Computed values

| formula | space group | system | observed | functional | remark | γ$_{surf}$ [J/m²] |
|---|---|---|---|---|---|---|
| BGaP$_2$ | No. 156 | (11-20) surface, 3.5 Å slab | - | SCAN | doubtful: it includes the strain energy of another functional's geometry | 0.48 |
| indium(III) nitride (InN) | - | (10-10) surface, 12.4 Å slab | - | WC | doubtful: it includes the strain energy of another functional's geometry | 1.29 |
| KCaCO3F | P-6m2 | (11-20) surface, 12.9 Å film | - | r2SCAN | doubtful: it includes the strain energy of another functional's geometry | 0.54 |
| TiVO4 | Cmmm | (010) surface, 13.2 Å film | - | LDA | doubtful: it includes the strain energy of another functional's geometry | 0.65 |
| As$_2$In$_5$NP$_2$ | No. 160 | (11-20) surface, 8.3 Å slab | - | PET-OMat-S (machine-learned potential) | - | 0.38 |
| AlClCuN | No. 156 | (11-20) surface, 4.9 Å slab | - | SevenNet-l3i5+D3(BJ) (machine-learned potential) | - | 1.17 |
| ScVC2 | R-3m | (11-20) surface, 6.1 Å film | - | PBE | - | 2.28 |
| α-Ga2O3 | R-3c | (0001) surface, 6.8 Å film | - | PBE | - | 0.81 |
| GePb | No. 216 | (110) surface, 13.7 Å slab | - | LDA | doubtful: it includes the strain energy of another functional's geometry | 0.67 |
| Cu$_3$Ni$_2$ | No. 12 | (100) surface, 7.2 Å slab | - | r2SCAN+rVV10 | doubtful: it includes the strain energy of another functional's geometry | 2.61 |
| ordered Sn$_{0.5}$Ge$_{0.5}$O$_2$ | No. 14 | (001) surface, 7.6 Å slab | - | LDA | doubtful: it includes the strain energy of another functional's geometry | 1.87 |
| calcium dichloride (CaCl$_2$) | No. 225 | (110) surface, 9.4 Å slab | - | rev-vdW-DF2 | - | 0.41 |
| PdSi$_2$Ti | No. 26 | (010) surface, 4.8 Å slab | - | PET-OMat-S (machine-learned potential) | - | 1.28 |
| rock-salt ZnO | Fm-3m | (110) surface, 10.7 Å film | - | BLYP+D3 | - | 2.07 |
| TiNbGe4 | F222 | (110) surface, 8.6 Å film | - | MACE-MPA-0 (machine-learned potential) | - | 1.83 |
| ordered W$_{0.5}$Mo$_{0.5}$ | No. 47 | (001) surface, 15.6 Å slab | - | PET-MAD-S 1.6 (machine-learned potential) | - | 3.27 |
| SrHfO3 | Pnma | (100) surface, 11.6 Å film | - | SevenNet-0 (machine-learned potential) | - | 1.19 |
| C$_2$HfNb | No. 187 | (11-20) surface, 4.8 Å slab | - | r2SCAN | - | 3.46 |
| beta-NOTa | - | (001) surface, 5.2 Å slab | - | vdW-DF-C09 | doubtful: it includes the strain energy of another functional's geometry | 2.01 |
| iron sesquioxide (Fe$_2$O$_3$) | No. 167 | (10-11) surface, 5.8 Å slab | Fe2O3 (haematite, R-3c): mean surface energy 1.357 J/m² (surface free energy in vacuo) | r2SCAN | doubtful: it includes the strain energy of another functional's geometry | 1.06 |
| face-centered cubic ruthenium metal | - | (111) surface, 6.5 Å slab | - | EAM (force field) | - | 2.67 |
| HfO$_4$Sn | No. 65 | (100) surface, 10.3 Å slab | - | MACE-MPA-0 (machine-learned potential) | - | 0.95 |
| B33 ZrNi | Cmcm | (001) surface, 8.1 Å film | - | MACE-MPA-0 (machine-learned potential) | - | 1.75 |
| Mg2SSe | R-3m | (11-20) surface, 3.8 Å film | - | r2SCAN | doubtful: it includes the strain energy of another functional's geometry | 0.64 |
| pyrite copper disulphide | - | (001) surface, 5.7 Å slab | - | PET-OMAD-S (machine-learned potential) | - | 0.23 |
| ordered Mg$_{0.2}$Zn$_{0.8}$Te | No. 160 | (11-20) surface, 4.3 Å slab | - | PET-OMat-S (machine-learned potential) | - | 0.20 |
| Co$_3$Cu | No. 139 | (100) surface, 3.5 Å slab | - | MACE-MPA-0 (machine-learned potential) | - | 2.11 |
| Ti2NP | R-3m | (11-20) surface, 4.8 Å film | - | LDA | doubtful: it includes the strain energy of another functional's geometry | 2.18 |
| AsLi$_2$PZn$_2$ | No. 160 | (11-20) surface, 4.1 Å slab | - | LDA | doubtful: it includes the strain energy of another functional's geometry | 0.69 |
| AgAl$_5$ | No. 10 | (001) surface, 20.8 Å slab | - | PET-OMat-S (machine-learned potential) | - | 0.73 |
| ordered Sc$_{0.75}$Al$_{0.25}$N | No. 166 | (11-20) surface, 6.2 Å slab | - | PBE | doubtful: it includes the strain energy of another functional's geometry | 2.40 |
| rock-salt ZrN | Fm-3m | (001) surface, 11.5 Å film | - | PBE | - | 1.35 |